{"compound": "Mo", "space_group": "Im-3m", "system": "cleavage on the (310) plane, cut between atomic planes 1.00 Å apart", "method": "DFT (r2SCAN)", "remark": "r2SCAN probably overstates the clean faces' magnetism", "unrelaxed E_sep (opening δ = 0.15 Å) [J m-2]": 0.170, "unrelaxed E_sep (opening δ = 0.3 Å) [J m-2]": 0.588, "unrelaxed E_sep (opening δ = 0.45 Å) [J m-2]": 1.141, "unrelaxed E_sep (opening δ = 0.6 Å) [J m-2]": 1.749, "unrelaxed E_sep (opening δ = 0.8 Å) [J m-2]": 2.567, "unrelaxed E_sep (opening δ = 1.05 Å) [J m-2]": 3.508}